Computed values

Formula, Space group, Functional, Remark, Mixing enthalpy with respect to P3m1 SnGe2SeTe2 and P3m1 SnGe2SeS2 [meV per atom]
Sn2Ge4Se2TeS3, Cm, PBEsol, doubtful: the cell and its end members may not have kept one structure, 17.09